We ran hybrid DFT (HSE06) on Ni at the Pd position (next to 4 Pd and 8 V) in intermetallic V₂Pd₃ (space group I4/mmm) (1 of 15 replaced) and found that its density of states within about 0.4 eV of the Fermi level is 0.677 states/eV per atom. When O at the N position (next to 3 Ca and 3 Nb) in calcium hafnium niobium nitride Ca₄HfNb₃N₈ (space group R-3m) (12.5% O substitution) is calculated with optB86b-vdW, the density of states within about 0.4 eV of the Fermi level is 0.335 states/eV per atom. When intermetallic Ag₂In₃Bi (space group Fmm2) is calculated with r2SCAN+rVV10, the density of states within about 0.4 eV of the Fermi level is 0.388 states/eV per atom. We ran DFT (r2SCAN) on intermetallic Ca₂Mg₃Ir(10-10) (space group P6₃/mmc) (thickness t = 5.1 Å) and found that its surface energy is 0.73 J/m². When FeTeO₃F(001) (space group P2₁/c) (thickness t = 6.2 Å) is calculated with hybrid DFT (HSE06) (remark: not the ground state), the computed band gap is 2.79 eV. When a neutral Cu vacancy defect in intermetallic MgPtCu₄ (space group F-43m) (24 atoms per supercell) is calculated with hybrid DFT (HSE06), the density of states within about 0.4 eV of the Fermi level is 0.267 states/eV per atom. We ran PET-OMat-S (machine-learned potential) on the cesium beryllium chloride CsBeCl₃ (space group C2/m) and found that its shear modulus (Hill average) is 3.98 GPa, its Young's modulus (Hill average) is 10.39 GPa, its Poisson's ratio (Hill average) is 0.306, its longitudinal speed of sound in a polycrystal is 2.308 km/s, its transverse speed of sound in a polycrystal is 1.221 km/s and its elastic Debye temperature is 129.5 K. We ran DFT (PBEsol) on the scandium palladium silicide Sc₂PdSi₂ (space group P4/mbm) and found that its energy of formation is -1.00 eV per atom. We ran DFT (r2SCAN) on intermetallic TaTi₃V₆W₂ (space group R3m) and found that its energy of formation is 0.00 eV per atom. We ran PET-MAD-S 1.6 (machine-learned potential) on Te at the Se position in Y₈SiSe₃S₄ (space group R-3m) (1 of 6 replaced) and found that its substitution energy is 1.25 eV. We ran r2SCAN+rVV10 on a neutral C antisite on the N site in MnHgC₄N₄S₄ (space group P1) (28 atoms per supercell) and found that its computed widest gap near the Fermi level is 1.020 eV and its computed gap between filled and empty levels is 1.020 eV. We ran hybrid DFT (HSE06) on the palladium boride Pd₂B (space group Pnnm) and found that its density of states within about 0.4 eV of the Fermi level is 0.205 states/eV per atom. When HfVS₂Se₂ (space group Cm) is calculated with HSEsol, the net moment is 0.19 μB per atom. When Cs₃H₂F(100) (space group I4/mmm) (thickness t = 4.3 Å) is calculated with hybrid DFT (HSE06), the electron affinity is 0.55 eV. We ran rVV10 on the titanium vanadium telluride Ti₃VTe₈ (space group R-3m) and found that its density of states within about 0.4 eV of the Fermi level is 0.629 states/eV per atom, its spin polarisation near the Fermi level is 24.28 %, its shear modulus (Hill average) is 12.32 GPa, its Young's modulus (Hill average) is 32.55 GPa, its elastic constant C11 is 65.86 GPa and its elastic constant C12 is 20.30 GPa. We ran hybrid DFT (HSE06) on Cs3KIn6 (space group I-4m2) (remark: doubtful: it includes the strain energy of another functional's geometry) and found that its energy of mixing from Cs2In3 and K2In3 in the I4/mmm structure is -3.981 meV/atom.